Computed values

We ran SevenNet-0 (machine-learned potential) on Hf2Sn [P6_3/mmc] and found that its ΔH_f is -0.32 eV per atom.
When MgMoIr2 [P4/mmm] is calculated with DFT-r2SCAN, the computed energy band gap is 0.00 eV.
When GaB3N4 [Imm2] (pressure: 2 GPa) is calculated with DFT (LDA) (remark: doubtful), the orientationally averaged effective hole mass (harmonic average) is 0.764 m_0.
When P (black phosphorus, Cmce) is measured, the electron mass is 0.291 m_e (single crystal, cyclotron mass, field perpendicular to ac plane, 1.3-3.2 meV, cyclotron resonance). We ran SCAN+rVV10 on phosphorus (P) [R-3m] and found that its electron effective mass m* is 0.45 m_0.
When In4Se5S3 [Cm] (Cm chemical order, 33% hetero-pairs) is calculated with r2SCAN+D3(BJ), the ΔH_f is -0.56 eV per atom.
When Mn5V3 [Cmmm] (at the lattice parameters of Mo5V3) is calculated with DFT-r2SCAN (remark: doubtful), the power reflection coefficient at 589 nm is 50.16 %, the n(589 nm) is 3.777, the imaginary part of the refractive index at 589 nm is 2.737, the n(193 nm) is 0.889 and the imaginary part of the refractive index at 193 nm is 1.822.
When O3-sodium cobalt oxide [R-3m] (ε_[1-100] = -0.5%, uniaxial) is calculated with DFT-PBEsol (remark: doubtful), the orientationally averaged effective hole mass (harmonic average) is 4.185 m_0.
When CsRbLi2GeO4 [P-1] is calculated with MACE-MPA-0+D3(BJ) (machine-learned potential) (remark: without LO-TO splitting), the maximum zone-center phonon frequency (no LO-TO splitting) is 713 1/cm.
We ran PET-MAD-S 1.6 (machine-learned potential) on monoclinic Cu2SiS3 and found that its volume is 17.4 Å^3/atom.
When Hf6MoCu [Pmmm] (on the lattice of Ti6MoCu) is calculated with DFT-r2SCAN, the D(E) averaged from about 0.2 eV below to about 0.2 eV above E_F is 0.784 states/eV per atom, the Hill shear modulus is 82.16 GPa, the Young's modulus (Voigt–Reuss–Hill average) is 221.4 GPa, the ν (Hill average) is 0.347, the polycrystalline longitudinal elastic wave velocity v_l is 4.705 km s⁻¹ and the aggregate shear-wave velocity V_S is 2.275 km s⁻¹.
We ran v2-sregTM on FeSeO [P2_1/c] (-1.2% equibiaxial strain in (100)) and found that its computed min. direct gap is 1.175 eV.
We ran TPSS on NiCuCl6 [R-3] (remark: doubtful: it includes the strain energy of another functional's geometry) and found that its ΔH_f is -0.28 eV per atom.
In experiments on Al0.40In0.60N (alloy, P63mc), the optical gap is 2.3 eV (film, 298 K, apparent gap, high residual carrier concentration, optical transmittance). We ran GW (G0W0@HSE06) on In3Al2N5 [C2/m] and found that its computed min. direct gap is 2.840 eV.
We ran DFT-PBEsol on cubic K2SnCl6 [Fm-3m] (-2.25% uniaxial strain along [110]) and found that its elastic strain energy is 1.335 meV per atom and its uniaxial stress (tension positive) is -0.567 GPa.
When MnFeNi6 [P4/mmm] (+3.6% shear strain between [110] and [001]) is calculated with MACE-MPA-0 (machine-learned potential), the elastic strain energy is 5.958 meV per atom and the σ_shear is 4.694 GPa.
When ScTe4 [P4/mcc] is calculated with DFT-HSE06 (remark: doubtful: it includes the strain energy of another functional's geometry), the ΔH_f is -0.66 eV per atom.